DFT results

Task: estimate the r2SCAN result for LiLa2FeO6 (space group R-3) (uniaxially strained by -0.75% along [0001]) (remark: not the ground state).
Answer: net magnetization 0.30 μB/atom

Q: What does mBEEF give for VMnCoCu (space group Pmmm) (remark: doubtful)?
A: The net magnetization is 0.46 μB/atom.

Q: What does LDA give for Ta2TiWCo8 (space group P-4m2) (at 8 gigapascals)?
A: The net magnetization is 0.00 μB/atom.

Task: estimate the BEEF-vdW result for LiSmAg2P2 (space group P-3m1).
Answer: net magnetization 0.89 μB/atom

Q: What does r2SCAN give for ZrTaFe2Ir2Ga2 (space group P-4m2)?
A: The net magnetization is 0.13 μB/atom.

Q: What does HSE06 give for Ti2Mn2Ir2GaAl (space group P-4m2) (cell parameters taken from Ti2Mn2Co2GaAl)?
A: The net magnetization is 0.25 μB/atom.

Task: estimate the PBEsol+SOC result for Sr2HfMoO6 (space group Fm-3m) (cell parameters taken from Ba2HfMoO6) (remark: doubtful: the cells may be in different spin or electronic states, so their differences needn't come from the stated change).
Answer: net magnetization 0.17 μB/atom

Q: What does r2SCAN give for Fe3Cu3C2 (space group R32)?
A: The net magnetization is 0.65 μB/atom.

Q: What does PBEsol give for Co3CuAl2 (space group P3m1) (at 1.5 GPa) (remark: doubtful)?
A: The net magnetization is 0.60 μB/atom.

Task: estimate the PBEsol result for HfZrFe7 (space group Cm).
Answer: net magnetization 1.44 μB/atom

Q: What does MS-PBEl give for Zr2CoAs2 (space group P63/mmc)?
A: The net magnetization is 0.18 μB/atom.

Task: estimate the HISS result for Pt2NiAgCo8 (space group P2/m) (uniaxially strained by +2% along [010]).
Answer: net magnetization 1.46 μB/atom